Sb2SSeTe, nanosheet, bilayer, parallel stacking, Te over S by PBE+D3(BJ) (remark: doubtful) -> ionization potential 5.8 eV
MoSeTe, sheet, two layers, parallel, Te over a hollow by revPBE (remark: doubtful) -> ionization potential 5.4 eV
MoSTe, sheet, two layers, parallel, S over a hollow by PBE+D3(BJ) (remark: doubtful) -> ionization potential 3.3 eV
MoS2, nanosheet, two monolayers stacked with a 180° twist, sulfur over hollow sites by LDA -> ionization potential 5.5 eV